Simulation summary

Task: estimate the r2SCAN+rVV10 result for Y6BiAs2Se3 in C2/m.
Answer: magnitude of e²qQ/h at the As site 10.8 MHz and position of the highest-frequency peak in the arsenic NQR spectrum 5.59 MHz

Q: What does r2SCAN give for NdSmO2Cl2 in P4mm, #99?
A: The number of 5d electrons per neodymium atom in filled states is 1.3, the centroid of the occupied Nd 5d PDOS (E_VBM = 0) is -2.04 eV, the number of 5d electrons per samarium atom in filled states is 1.2, the centroid of the occupied Sm 5d PDOS (E_VBM = 0) is -2.02 eV, the number of 2p electrons per oxygen atom in filled states is 4.8 and the centroid of the occupied O 2p PDOS (E_VBM = 0) is -1.20 eV.

Task: estimate the r2SCAN result for Ni3As in Cmcm, #63.
Answer: CIELAB lightness L* 81, color coordinate a* -1, b* 7 and CIELAB chroma C* 7

Task: estimate the r2SCAN result for Ce2PuN2Te2 in C2/m, #12.
Answer: Fermi-level DOS projected onto Ce 5d orbitals (per eV per Ce atom) 0.073, Fermi-level DOS projected onto Ce 4f orbitals (per eV per Ce atom) 1.12, Fermi-level DOS projected onto Pu 6d orbitals (per eV per Pu atom) 0.14, Fermi-level DOS projected onto Pu 5f orbitals (per eV per Pu atom) 0.95, Fermi-level DOS projected onto N 2p orbitals (per eV per N atom) 0.026 and Fermi-level DOS projected onto Te 5s orbitals (per eV per Te atom) 0.004

Q: What does r2SCAN give for Ca3Pd4Zn4 in Immm, #71?
A: The ρ × λ (worst axis) is 21.5 ×10⁻¹⁶ Ω m².

Q: What does r2SCAN+rVV10 give for CePa3Se8 in R-3m, #166?
A: The number of 4p electrons per selenium atom in filled states is 4.4 and the Se 4p-band center vs. E_F (occupied states) is -3.31 eV.

Task: estimate the r2SCAN result for LaPt3Ga4 in P4/mmm.
Answer: imaginary part of the dielectric constant due to interband transitions at 0.5 eV 88, imaginary part of the dielectric constant due to interband transitions at 0.75 eV 56, imaginary part of the dielectric constant due to interband transitions at 1 eV 33, imaginary part of the dielectric constant due to interband transitions at 1.25 eV 27, imaginary part of the dielectric constant due to interband transitions at 1.5 eV 15 and imaginary part of the dielectric constant due to interband transitions at 2 eV 8.2

Task: estimate the r2SCAN+U result for CaNiCrO(PO4)2 in Pnma, #62.
Answer: distance between the nearest phosphorus and oxygen atoms 1.52 Å, distance between the nearest chromium and oxygen atoms 1.70 Å, distance between the nearest nickel and oxygen atoms 2.03 Å and distance between the nearest calcium and oxygen atoms 2.28 Å

Q: What does r2SCAN give for FeNiIrZn in I-4m2, #119?
A: The E_f is -0.22 eV/atom.

Task: estimate the r2SCAN result for Ra2OsO5(OH) in Cm, #8.
Answer: E_f -1.98 eV/atom

Task: estimate the r2SCAN result for NaBi(SeO4)2 in C2/m, #12.
Answer: E_f -1.06 eV/atom

Task: estimate the r2SCAN result for Y6Ge2As3Se in C2/m.
Answer: distance between the nearest yttrium and arsenic atoms 2.87 Å, distance between the nearest yttrium and germanium atoms 2.89 Å and distance between the nearest yttrium and selenium atoms 2.96 Å

Q: What does r2SCAN give for Gd5Au2Sb in I4/mcm, #140?
A: The D(E_F) is 0.91 per eV per atom.

Task: estimate the r2SCAN result for RhAu2Ga8 in C2/m.
Answer: atomic volume 17.6 Å^3/atom

Task: estimate the r2SCAN result for Sc2AgIn5 in Pbam.
Answer: real permittivity ε′ at 633 nm -14 and imaginary part of the relative permittivity at 633 nm 31

Task: estimate the r2SCAN+rVV10 result for Rb2SrCaBr6 in P21/c.
Answer: average QTAIM atomic volume of Rb 29.3 Å³, average QTAIM atomic volume of Sr 19.1 Å³, average QTAIM atomic volume of Ca 13.6 Å³ and average QTAIM atomic volume of Br 44.0 Å³

Task: estimate the r2SCAN result for Pt5AgAs in P4/mmm, #123.
Answer: bulk modulus 207 GPa

Task: estimate the r2SCAN result for La6Au3N2 in I4/mmm, #139.
Answer: real permittivity ε′ at 633 nm -3.7 and imaginary part of the relative permittivity at 633 nm 9.0

Task: estimate the r2SCAN result for LiSr2InB4O10 in P21/c, #14.
Answer: number of 5s electrons per indium atom in filled states 0.5, centroid of the occupied In 5s PDOS (E_VBM = 0) -5.75 eV, number of 5p electrons per indium atom in filled states 0.8, centroid of the occupied In 5p PDOS (E_VBM = 0) -4.20 eV, number of 2p electrons per boron atom in filled states 1.1 and centroid of the occupied B 2p PDOS (E_VBM = 0) -4.47 eV

Task: estimate the r2SCAN + spin-orbit coupling result for Li2ScBr5 in Cm, #8.
Answer: energy separation of the spin-split valence bands 34 meV, k-linear spin-splitting coefficient of the valence band 0.21 eV Å and CB spin splitting 22 meV

Task: estimate the r2SCAN result for BaZnGa in C2/m, #12.
Answer: imaginary part of the dielectric constant due to interband transitions at 3 eV 13 and imaginary part of the dielectric constant due to interband transitions at 5 eV 5.0

Q: What does r2SCAN give for LaMgPt2Ga in I-4m2, #119?
A: The elastic constant C11 is 131 GPa, the elastic constant C12 is 90.4 GPa, the elastic constant C13 is 94.5 GPa, the elastic constant C33 is 153 GPa, the elastic constant C44 is 25.1 GPa and the elastic constant C66 is 18.2 GPa.

Q: What does r2SCAN+rVV10 give for Rb3VO3Se in R3c, #161?
A: The atomic volume is 24.5 Å^3/atom.

Q: What does r2SCAN give for Ti2TeS2 in P21/m, #11?
A: The density of states at the Fermi level with spin-orbit coupling is 0.36 per eV per atom.